DFT results

[rev-vdW-DF2] the reaction SiCl2I* → SiCl2* + I* on Sc/Si-terminated ScSi(010) (axes c < a < b) (remark: further bonds break past the saddle): length of the breaking Si-I bond in the transition state = 3.38 Å, transition-state imaginary-mode wavenumber with immobile slab atoms, sign dropped = 36 cm^-1, net Bader charge on the adsorbate in the activated complex = -1.22 e, ZPE(TS) − ZPE(reactant state) = 0.00 eV
[rev-vdW-DF2] dissociation of adsorbed SiBr2I into adsorbed SiBr2 and I on Si/Ti-terminated C54 TiSi2(131) (a < b < c setting) (remark: a reactant or product has no intact minimum): length of the breaking Si-I bond in the transition state = 3.19 Å, transition-state imaginary-mode wavenumber with immobile slab atoms, sign dropped = 62 cm^-1, net Bader charge on the adsorbate in the activated complex = -0.84 e, ZPE(TS) − ZPE(reactant state) = -0.01 eV
[rev-vdW-DF2] the reaction SiI3N(CH3)2* → SiI2N(CH3)2* + I* on Si-terminated HfSi(210) (axes b < c < a) (remark: it probably has a faster way to split; further bonds break past the saddle): length of the breaking Si-I bond in the transition state = 3.51 Å, transition-state imaginary-mode wavenumber with immobile slab atoms, sign dropped = 16 cm^-1, net Bader charge on the adsorbate in the activated complex = -0.96 e, ZPE(TS) − ZPE(reactant state) = -0.01 eV